Computed values

Task: estimate the DFT-LDA result for rutile TiO2 in P42/mnm, tetragonal.
Answer: lowest zone-center optical phonon frequency (negative if imaginary) 110.5 cm^-1, average ε∞ 8.026 and n∞ (orientational average) 2.833
When it is measured, the electronic permittivity is 7.37 (rutile, weighted mean over directions) and the refractive index is 2.6 (rutile, single crystal, at 1000 nm).

Q: What does GGA-PBEsol give for WMoO6 in P4/n, tetragonal ((001) biaxial strain, ε = +2.4%)?
A: The direction-averaged in-plane stress σip (positive for tension) is 2.418 GPa.